DFT results

Within r2SCAN+rVV10//rev-vdW-DF2, the reaction CH3CH2CH2C* → CH3CH2CHC* + H* on Si-terminated ZrSi2(021) (axes c < a < b) (remark: not checked against measurements) is found to have a reaction energy E_rxn, non-interacting separate adsorbates of 0.13 eV.

the loss of Cl from Al(N(CH3)2)Cl* forming Al(N(CH3)2)* and Cl* over Al3Ti(110) (Al-terminated) was studied in RPBE//rev-vdW-DF2 (remark: this method puts whole depositions too far uphill), where its reaction energy E_rxn, non-interacting separate adsorbates equals 0.90 eV.

Within rev-vdW-DF2//r2SCAN+rVV10, the reaction [C4H10N]* + MoCl5 → Cl* + [C4H10N]MoCl4 at a full inhibitor layer of butylamine (bound by BuNH2 → C4H10N* + ½ H2; 5.9 per nm²) on bare Mo(110) surface (supercell area of 1.54 nm²) (remark: not checked against measurements) is found to have a reaction energy to the adsorbed products, relative to the separated reactants of -0.87 eV and a ΔEr for non-interacting reactants going to non-interacting products of 0.00 eV.

Within r2SCAN on r2SCAN+rVV10 geometries, the reaction Si-CH3 + NH3 → Si-NH2 + CH4 of one molecule with one Si-CH3 bond in organosilicate glass (SiCOH) with CH3/Si = 1/3 (Si30C10O55H30 model) (minimum from a search over such bonds) (remark: the same calculation in r2SCAN+rVV10 missed its lab check on reaction energies; the glass is a bond-switching model) is found to have an E(reacted glass) + E(gas-phase by-product) − E(pristine glass) − E(gas-phase reactant) of -0.89 eV.

The reaction Ge2H6 → GeH3* + GeH3* on bare (100)-oriented Si0.5Ge0.5 surface reconstructed into a p(2×2) pattern of tilted dimers (supercell area of 1.22 nm²) was studied in optB88-vdW//r2SCAN+rVV10 (remark: not checked against measurements; one random arrangement of the alloy), where its reaction energy to the adsorbed products, relative to the separated reactants equals -1.94 eV.

Ru–acac bond cleavage on Ru(10-11) (Ru(acac)(CO)* → Ru(CO)* + acac*) (acac: acetylacetonate) was studied in RPBE//rev-vdW-DF2 (remark: this method puts whole depositions too far uphill), where its reaction energy E_rxn, non-interacting separate adsorbates equals 0.00 eV.

The reaction [CHO2]* + MoCl5 → Cl* + [CHO2]MoCl4* at a full inhibitor layer of HCOOH (bound by HCOOH + OH* → CHO2* + H2O; 4.5 per nm²), less one molecule per cell, on non-crystalline Al2O3 with 7.2 surface OH groups per square nanometer (supercell area of 1.11 nm²) was studied in HSE06-D3(BJ)//r2SCAN+rVV10 (remark: not checked against measurements; one patch of a glass that a learned potential made; other bonds change too; the slab has a lower form), where its reaction energy to the adsorbed products, relative to the separated reactants equals -0.35 eV.

The reaction HfCp(NMe2)3 → C11H22HfN3* + H* (by C-H scission; HfCp(NMe2)3 = (cyclopentadienyl)tris(dimethylamido)hafnium) at a full inhibitor layer of pyridine (bound by pyridine → C5H4N* + ½ H2; 4.7 per nm²), less one molecule per cell, on bare W(110) surface (supercell area of 1.48 nm²) was studied in rev-vdW-DF2//r2SCAN+rVV10 (remark: not checked against measurements; a product has no bond to the surface, and might desorb; the inhibitors move aside, over an unknown barrier), where its reaction energy to the adsorbed products, relative to the separated reactants equals -0.20 eV.

Within r2SCAN+rVV10, the reaction SiH2(g) → SiH2* (addition to dangling bonds; the Si atom bridges the two sites) at the two atoms of the upper terrace's last dimer (bare Si and bare Si) on clean 2×1-reconstructed Si(001) surface containing rebonded SB steps (surface supercell of 4.73 nm²) (remark: not checked against measurements; a structure isn't fully relaxed; the steps were kept buckled, though a level form with spins is lower in some methods) is found to have a reaction energy from separated reactants to product of -3.71 eV.

Within RPBE//rev-vdW-DF2, the elementary step NbBr5(ads) + H(ads) → NbBr4(ads) + HBr(ads) on the Si-terminated (10-12) surface of NbSi2 (remark: this method puts whole depositions too far uphill) is found to have a reaction energy E_rxn, non-interacting separate adsorbates of 0.50 eV.

CHCF* → CCF* + H* on Ir(111) was studied in optB88-vdW//rev-vdW-DF2 (remark: not checked against measurements), where its reaction energy E_rxn, non-interacting separate adsorbates equals 0.81 eV.

The etch step CCl4(g) → CCl (on 4 Nb) + 3 Cl (each on 3 Nb) (CCl4 breaking its C-Cl bond) on bare Nb(110) surface (cell area 1.23 nm²) was studied in rev-vdW-DF2//r2SCAN+rVV10 (remark: not checked against measurements), where its reaction energy relative to the separated reactants equals -10.40 eV.

The reaction [CHO2]* + MoCl5 → Cl* + [CHO2]MoCl4 at a full inhibitor layer of HCOOH (bound by HCOOH + OH* → CHO2* + H2O; 4.1 per nm²), less one molecule per cell, on non-crystalline SiO2 with 4.1 surface OH groups per square nanometer (supercell area of 1.45 nm²) was studied in r2SCAN+rVV10 (remark: not checked against measurements; one patch of a glass that a learned potential made; the separated products may be too high; the slab has a lower form), where its ΔEr for non-interacting reactants going to non-interacting products equals 0.21 eV.

Within RPBE//rev-vdW-DF2, the reaction Ta(HI)N* → TaN* + HI* on N-terminated ε-TaN(10-11) (remark: this method puts whole depositions too far uphill) is found to have a reaction energy E_rxn, non-interacting separate adsorbates of -0.24 eV.

The reaction O-H* + Ru(tmm)(CO)3 → O-Ru(CO)3(tmm·H)* (Ru(tmm)(CO)3 = tricarbonyl(trimethylenemethane)ruthenium) on non-crystalline InGaZnO4 with 6.9 surface OH groups per square nanometer (supercell area of 1.16 nm²) was studied in rev-vdW-DF2//r2SCAN+rVV10 (remark: not checked against measurements; one patch of a glass that a learned potential made; the slab has a lower form), where its reaction energy to the adsorbed products, relative to the separated reactants equals -0.56 eV.

Within RPBE//rev-vdW-DF2, the elementary step CNH* → NH* + C* on NiAl(110) with mixed Al/Ni termination (remark: not checked against measurements) is found to have a reaction energy E_rxn, non-interacting separate adsorbates of -0.29 eV.